[r2SCAN+rVV10] Na3HI2 [Pnma, No. 62]: bulk modulus = 18 GPa
[r2SCAN meta-GGA] Cd2Al2C [R-3m]: density = 6.17 g/cm³, energy above competing phases = 108 meV/atom, cohesive energy = 3.39 eV/atom, states at Fermi level = 0.31 per eV per atom
[r2SCAN+rVV10] La3GaN [Pm-3m, No. 221]: volume = 25.8 Å³/atom
[r2SCAN+rVV10] La4Ac2CuW2O13Cl5 [P-1, No. 2], (100)-oriented surface: ionization energy = 5.04 eV
[r2SCAN meta-GGA] Sr2ScAsO6 [Fm-3m, No. 225], (311)-oriented surface: surface energy = 1.41 J/m2
[r2SCAN meta-GGA] AgNi4O8 [I4/m]: formation energy = -0.89 eV/atom
[r2SCAN meta-GGA] W17InP2 [P4/mmm, No. 123]: volume = 16.6 Å³/atom
[r2SCAN+rVV10] Ni4Ir2Pt4Cu18Ga4C [P2/m, No. 10], no spin: formation energy = -0.10 eV/atom
[r2SCAN meta-GGA] AgVF6 [R-3, No. 148]: formation energy = -2.55 eV/atom
[r2SCAN meta-GGA] Sc2MnAl3 [R-3m, No. 166], (21-31)-oriented surface: surface energy = 1.64 J/m2
[GGA-PBEsol] TiNbN2 [R-3m]: bulk modulus = 318 GPa
[r2SCAN+rVV10] LiVO3·H2O [P21/m], (001) surface: surface energy = 0.51 J/m2
[GGA-PBEsol] ThCr2Si2-type LaIr2Si2, (105)-oriented surface: surface energy = 1.77 J/m2
[r2SCAN meta-GGA] AgInSi2As4 [I-4, No. 82]: formation energy = -0.14 eV/atom
[HSE06 hybrid DFT] Mg5Zn2O7 [C2/m, No. 12]: net magnetic moment = 0.00 μB/atom
[r2SCAN+U+rVV10] CoHPO3 [R-3, No. 148]: shear modulus = 31 GPa, Young's modulus = 77 GPa
[r2SCAN meta-GGA] BaPdSnS4 [I4/mcm, No. 140]: formation energy = -1.09 eV/atom
[r2SCAN+rVV10] NaIn2SbN4 [Pmn2_1, No. 31], (110)-oriented surface: surface energy = 1.27 J/m2
[r2SCAN+rVV10] LaYbAsTe [P4/mmm, No. 123]: shear modulus = 38 GPa, Young's modulus = 94 GPa
[r2SCAN+rVV10] Sr2LaSbS2 [P-3m1]: volume = 29.8 Å³/atom
[r2SCAN meta-GGA] Mn3CoSi4 [R3, No. 146]: volume = 11.5 Å³/atom
[r2SCAN meta-GGA] Mg4TiMo3O12 [Cm, No. 8], neutral missing Ti atom: change of the net moment by a vacancy = 0.00 μB
[HSE06, as a correction to r2SCAN+rVV10] CuCrO4 (cupric chromate) [P2_1/c, No. 14], (101)-oriented surface (remark: about 0.4 eV more on a face of like energy): ionisation energy by HSE06 = 8.11 eV, electron affinity by HSE06 at the most stable face = 5.21 eV
[HSE06 hybrid DFT] SrMgBe4As4 [P-3m1, No. 164]: computed band gap = 0.97 eV